hydroxylated α-Al2O3(0001), with 15.3 bridging OH per nm², surface O atom (bonded to 2 Al, and to Mo of the adsorbate; level with the adsorbate-free surface's top heavy atom) beside the adsorbed product of the step O-H* + MoOCl4 → O-MoOCl3* + HCl, coverage 0.73 per nm²; r2SCAN+rVV10 (remark: the product may have lower forms); smallest bonded O–Al distance 1.88 Å; longest O–Al bond 1.96 Å; bond length between surface O and adsorbate Mo 1.88 Å